First-principles data

a-TiO₂, reaction Ti-O + H2O → Ti-OH + H-O of one molecule with one Ti-O bond, at one 1.82 Å bond picked for a low product, with the attacked Ti bonded to 5 O, and the leaving O to 2 Ti at an angle of 146° to the bond; transition-state theory on r2SCAN+rVV10 (remark: not checked against measurements; a learned potential made the glass; other bonds change too; may be several orders of magnitude too high; the search is unsure in glasses with a metal; the attacked bond doesn't fully break; no tunnelling or back reaction); log10 of the rate constant in s⁻¹ (once the molecule is beside the bond, 25 °C): 7.5; log10 of the rate per bond in s⁻¹ (in equilibrium with the gas at 1 bar, 25 °C): -6.0
hydrogenated amorphous silicon carbonitride (SiCN:H) with 39% H (modelled as Si36N22C28H54), reaction Si-C + H2S → Si-SH + H-C of one molecule with one Si-C bond, at one 1.84 Å bond picked as typical, with the attacked Si bonded to 2 N and 2 C, and the leaving C to 2 H and 2 Si at angles of 106°, 113° and 114° to the bond; transition-state theory on r2SCAN+rVV10 (remark: not checked against measurements; the glass is a bond-switching model; may be several orders of magnitude too high; no tunnelling or back reaction); log10 of the rate constant in s⁻¹ (once the molecule is beside the bond, 25 °C): -8.7; log10 of the rate per bond in s⁻¹ (in equilibrium with the gas at 1 bar, 25 °C): -30.1
SiOₓ glass (x = 1.5, simulated as Si₄₄O₆₆), reaction Si-Si + NH3 → Si-NH2 + H-Si of one molecule with one Si-Si bond, at one 2.42 Å bond picked for a low transition state, with the attacked Si bonded to 2 O and 2 Si, and the leaving Si to 2 O and 2 Si at angles of 101°, 105° and 125° to the bond; transition-state theory on r2SCAN+rVV10 (remark: not checked against measurements; the glass is a bond-switching model; other bonds change too; may be several orders of magnitude too high; includes the molecule's move from another atom, where it may react more easily; the search may have missed a lower form; no tunnelling or back reaction); log10 of the rate constant in s⁻¹ (once the molecule is beside the bond, 25 °C): -20.6
outward hopping of atomic H at the Al(111) facet, 2.0 H atoms/nm², from its most stable site up to 2.15 Å deep to that on the surface, no tunneling; rev-vdW-DF2 + harmonic transition-state theory; log10 of the rate constant in s⁻¹ (200 °C): 12.1; log10 of the rate constant in s⁻¹ (300 °C): 12.3; log10 of the rate constant in s⁻¹ (400 °C): 12.5
inward hopping of N at the W (110) facet, 1.8 N atoms/nm², from its most stable site on the surface to that up to 2.15 Å deep; rev-vdW-DF2 + harmonic transition-state theory; log10 of the rate constant in s⁻¹ (200 °C): -15.1; log10 of the rate constant in s⁻¹ (300 °C): -10.2; log10 of the rate constant in s⁻¹ (400 °C): -6.8
outward transport of carbon atoms at the IrSi (011) facet terminated by silicon, axes b < a < c, 1.3 C atoms/nm², from its most stable site up to 2.15 Å deep to that on the surface; RPBE + harmonic transition-state theory on rescaled rev-vdW-DF2 geometries and vibrations (remark: not checked against measurements; a whole plane shifted sideways, so it may depend on the slab's size); log10 of the rate constant in s⁻¹ (200 °C): 4.5; log10 of the rate constant in s⁻¹ (300 °C): 6.0; log10 of the rate constant in s⁻¹ (400 °C): 7.0
inward hopping of O atoms at the Al₃Sc(111) surface with Al/Sc termination, the most weakly bound atom of an adsorbed layer of 4.6 O atoms/nm² (4 per cell), with the others left on the surface, from its most stable site up to 2.15 Å deep to that 2.15 to 4.3 Å deep; BEEF-vdW + harmonic transition-state theory on rescaled rev-vdW-DF2 geometries and vibrations (remark: not checked against measurements; a lower route may have been missed); log10 of the rate constant in s⁻¹ (200 °C): 0.6; log10 of the rate constant in s⁻¹ (300 °C): 2.8; log10 of the rate constant in s⁻¹ (400 °C): 4.3
borosilicate glass with four B to 15 Si (modelled as Si30B8O72), reaction Si-O + H2O → Si-OH + H-O of one molecule with one Si-O bond, at one 1.63 Å bond picked for a low transition state and for a low product, with the attacked Si bonded to 4 O, and the leaving O to 1 B and 1 Si at an angle of 137° to the bond; transition-state theory on r2SCAN+rVV10 (remark: not checked against measurements; the glass is a bond-switching model; may be several orders of magnitude too high; no tunnelling or back reaction); log10 of the rate constant in s⁻¹ (once the molecule is beside the bond, 25 °C): 3.4; log10 of the rate per bond in s⁻¹ (in equilibrium with the gas at 1 bar, 25 °C): -1.1
N diffusion toward the bulk at the Al-terminated Al₃Ta(110) surface, 1.4 N atoms/nm², from its most stable site on the surface to that up to 2.15 Å deep; rev-vdW-DF2 + harmonic transition-state theory (remark: not checked against measurements; a lower route may have been missed); log10 of the rate constant in s⁻¹ (200 °C): -5.5; log10 of the rate constant in s⁻¹ (300 °C): -2.3; log10 of the rate constant in s⁻¹ (400 °C): 0.0
out-diffusion of oxygen at the C54-TiSi₂(111) surface with Si termination, axes a < b < c, the most weakly bound atom of an adsorbed layer of 10.3 O atoms/nm² (7 per cell), with the others left on the surface, from its most stable site 2.15 to 4.3 Å deep to that up to 2.15 Å deep; BEEF-vdW + harmonic transition-state theory on rescaled rev-vdW-DF2 geometries and vibrations (remark: not checked against measurements; the clean surface is partly reconstructed; rough, as the saddle is mainly a motion of other atoms); log10 of the rate constant in s⁻¹ (200 °C): 10.9; log10 of the rate constant in s⁻¹ (300 °C): 11.3; log10 of the rate constant in s⁻¹ (400 °C): 11.5
outward diffusion of O at the Si-terminated MnP-type RhSi(011) surface, axes b < a < c, 1.3 O atoms/nm², from its most stable site 2.15 to 4.3 Å deep to that up to 2.15 Å deep; BEEF-vdW + harmonic transition-state theory on rescaled rev-vdW-DF2 geometries and vibrations (remark: not checked against measurements; a whole plane shifted sideways, so it may depend on the slab's size); log10 of the rate constant in s⁻¹ (200 °C): 11.5; log10 of the rate constant in s⁻¹ (300 °C): 11.8; log10 of the rate constant in s⁻¹ (400 °C): 11.9
inward diffusion of H at the Si-terminated tetragonal MoSi2(112) surface, 1.2 H atoms/nm², from its most stable site on the surface to that up to 2.15 Å deep, no tunneling; RPBE + harmonic transition-state theory on rescaled rev-vdW-DF2 geometries and vibrations (remark: not checked against measurements); log10 of the rate constant in s⁻¹ (200 °C): -5.8; log10 of the rate constant in s⁻¹ (300 °C): -2.5; log10 of the rate constant in s⁻¹ (400 °C): -0.1